Simulation summary

r²SCAN run on AlN (space group No. 186), decohesion at a (101̄0) layer of silicon atoms substituting for nitrogen, hexagonal wurtzite, silicon at 1.62 atoms per nm² or 1 per 4 primitive cells in the plane, uncharged cell, to be split between atomic planes 1.79 Å apart exposing Al and N on both surfaces, Si embedded in the host before separation finished: Si Bader charge = -2.15 e, shortest silicon-aluminum distance = 2.226 Å, atomic magnetic moment of silicon = 0.23 μ_B, elongation along the sheet normal = 0.17 Å
HSE run on monoclinic ZrO₂, Ti substitutional on Zr adjacent to a N substitutional on O (Ti_Zr–N_O), charge 0, spin 1/2, on the O site with 3 Zr at a mean 2.09 Å, about C1 symmetry, nucleus: O with 3 Zr at 2.14 to 2.23 Å and 1 Ti at 2.35 Å, 2.91 Å from the atom with the most spin (remark: this charge is never the stable one) finished: l = 1 component of the spin population in the atom's PAW sphere = 0.014 electrons